[DFT-r2SCAN] Y2Zn4Al3Ga (space group C222): mean distance from Al to its 4 nearest neighbours = 2.554 Å
[DFT-r2SCAN] WTi₃Si₂Ge₂ (space group Pmmm): density of states within about 0.2 eV of the Fermi level = 0.487 states/eV per atom
[DFT-PBEsol] CdPbSe₂ (space group P4/mmm): elastic Debye temperature = 210.8 K
[DFT-PBEsol] AgCu (space group Pm-3m) (remark: doubtful): mean Fermi velocity = 10.63 10⁵ m/s
[vdW-DF-cx] Ta₃Ru (space group P4/mmm): density of states within about 0.2 eV of the Fermi level = 0.444 states/eV per atom, mean Fermi velocity = 5.498 10⁵ m/s
[GFN1-xTB (tight binding)] InGa₂Al₃P₆ (space group P3m1): bulk modulus = 71 GPa
[optB88-vdW] CsIrSe₂ (space group P6₃/mmc): bulk modulus = 59 GPa
[DFT-HSE06] ordered AgGaS₀.₅Te₁.₅ (space group C2), under 1.5 GPa: calculated band gap = 1.47 eV